{"formula": "titanium orthosilicate", "sg": "I-4", "xc": "GGA-PBE", "G_Hill [GPa]": 25.38, "E_VRH [GPa]": 69.64, "elastic stiffness coefficient c11 [GPa]": 128.8, "elastic stiffness coefficient c12 [GPa]": 60.56, "elastic stiffness coefficient c13 [GPa]": 80.41}
{"formula": "ZrAl2SrO6", "sg": "P4/mmm", "xc": "rigid-ion Morse (force field)", "G_Hill [GPa]": 86.71, "E_VRH [GPa]": 228.2, "elastic stiffness coefficient c11 [GPa]": 263.4, "elastic stiffness coefficient c12 [GPa]": 212.3, "elastic stiffness coefficient c13 [GPa]": 142.0, "elastic stiffness coefficient c33 [GPa]": 336.2}
{"formula": "Ta4C3N", "sg": "Pm-3m", "xc": "r²SCAN", "G_Hill [GPa]": 217.8, "E_VRH [GPa]": 539.5, "elastic stiffness coefficient c11 [GPa]": 782.8, "elastic stiffness coefficient c12 [GPa]": 124.4, "elastic stiffness coefficient c44 [GPa]": 164.2, "Voigt-Reuss-Hill Poisson ratio ν_VRH": 0.238}
{"formula": "Ni3Co3Fe2", "sg": "Pmmm", "xc": "SevenNet-0 (machine-learned potential)", "G_Hill [GPa]": 52.83, "E_VRH [GPa]": 142.3}
{"formula": "VBiSr2O6", "sg": "P4/mmm", "xc": "MACE-MPA-0 (machine-learned potential)", "remark": "not the ground state", "G_Hill [GPa]": 61.77, "E_VRH [GPa]": 158.8, "elastic stiffness coefficient c11 [GPa]": 243.6, "elastic stiffness coefficient c12 [GPa]": 54.75, "elastic stiffness coefficient c13 [GPa]": 64.52, "elastic stiffness coefficient c33 [GPa]": 256.1}
{"formula": "Mg2HfSiO6", "sg": "R3", "xc": "SevenNet-0 (machine-learned potential)", "G_Hill [GPa]": 82.17, "E_VRH [GPa]": 209.4, "elastic stiffness coefficient c11 [GPa]": 323.0, "elastic stiffness coefficient c12 [GPa]": 138.9, "elastic stiffness coefficient c13 [GPa]": 73.31, "elastic stiffness coefficient c33 [GPa]": 221.1}
{"formula": "WZ indium phosphide", "xc": "PET-MAD-S 1.6 (machine-learned potential)", "G_Hill [GPa]": 29.77, "E_VRH [GPa]": 77.51, "elastic stiffness coefficient c11 [GPa]": 108.0, "elastic stiffness coefficient c12 [GPa]": 49.77, "elastic stiffness coefficient c13 [GPa]": 35.67, "elastic stiffness coefficient c33 [GPa]": 128.8, "lab value": "InP (F-43m): shear modulus = 33 GPa; InP (zincblende, F-43m): Young's modulus = 92 GPa (single crystal, 300 K, any direction within (111) plane, derived from measured elastic constants, ultrasound velocity)"}
{"formula": "Sn4SSeTe2", "sg": "C2/m", "xc": "PET-OMAD-S (machine-learned potential)", "G_Hill [GPa]": 21.86, "E_VRH [GPa]": 57.03, "Voigt-Reuss-Hill Poisson ratio ν_VRH": 0.304, "polycrystalline longitudinal sound velocity [km s⁻¹]": 3.520, "aggregate shear-wave velocity V_S [km s⁻¹]": 1.867, "θ_D from the mean sound velocity [K]": 205.0}
{"formula": "TiV2NbO8", "sg": "Pm", "xc": "PET-OMat-S (machine-learned potential)", "remark": "doubtful: it relaxed to a cell whose proportions differ from the given one's by over 8%", "G_Hill [GPa]": 25.67, "E_VRH [GPa]": 70.82, "Voigt-Reuss-Hill Poisson ratio ν_VRH": 0.379, "polycrystalline longitudinal sound velocity [km s⁻¹]": 6.791, "aggregate shear-wave velocity V_S [km s⁻¹]": 2.994, "θ_D from the mean sound velocity [K]": 384.6}
{"formula": "cubic BaTiO3", "sg": "Pm-3m", "case": "at 4 GPa", "xc": "GGA-PBEsol", "G_Hill [GPa]": 124.3, "E_VRH [GPa]": 308.3, "elastic stiffness coefficient c12 [GPa]": 121.5, "elastic stiffness coefficient c44 [GPa]": 130.8, "Voigt-Reuss-Hill Poisson ratio ν_VRH": 0.241, "lab value": "BaTiO3 (cubic, Pm-3m) at ambient pressure: Young's modulus = 120 GPa (ceramic, above Tc), C12 = 140 GPa, C44 = 119 GPa; BaTiO3 (tetragonal, P4mm) at ambient pressure: shear modulus = 67 GPa (293 K, polycrystal average from single-crystal data), Poisson's ratio = 0.332 (293 K, polycrystal average from single-crystal data)"}
{"formula": "CuAu-ordered Ga2AsSb", "sg": "P-4m2", "xc": "GGA-PBEsol", "G_Hill [GPa]": 32.66, "E_VRH [GPa]": 82.80, "elastic stiffness coefficient c11 [GPa]": 105.7, "elastic stiffness coefficient c12 [GPa]": 29.49, "elastic stiffness coefficient c13 [GPa]": 43.54, "elastic stiffness coefficient c33 [GPa]": 90.31}
{"formula": "cadmium metastannate", "sg": "R32", "xc": "PBE+D3", "G_Hill [GPa]": 49.54, "E_VRH [GPa]": 132.9, "elastic stiffness coefficient c11 [GPa]": 229.1, "elastic stiffness coefficient c12 [GPa]": 136.9, "elastic stiffness coefficient c13 [GPa]": 88.75}